Simulation summary

Ca2CdZn2Te5 [I-4m2]
functional: PET-MAD-S 1.6 (machine-learned potential)
B0: 36 GPa

Ba2CuO2I [R-3m]
functional: GGA-PBEsol
B0: 44 GPa

Cd2InPN4 [Pmn21]
functional: GGA-PBEsol
B0: 152 GPa

YAlO2S [P4mm]
functional: SevenNet-l3i5+D3(BJ) (machine-learned potential)
B0: 122 GPa

ordered K0.5Li0.5CuBr2 [I222]
functional: PET-OMat-S (machine-learned potential)
B0: 10 GPa

NbNiCo4 [F-43m]
functional: GGA-PBEsol
B0: 234 GPa

Pt3PdSi2 [C222]
functional: r²SCAN
B0: 214 GPa

Y3ScO [Pm-3m]
functional: BEEF-vdW
B0: 67 GPa

CdZn5S4Se2 [P3m1]
functional: HSE
B0: 67 GPa

Sr2MnMgO2Se2 [Cm]
functional: GGA-PBEsol
B0: 59 GPa

LaRhPoO6 [P312]
functional: GGA-PBEsol
B0: 132 GPa

Na3As [P63/mmc]
functional: GGA-PBEsol
B0: 24 GPa
lab value: bulk modulus = 24.5 GPa (α)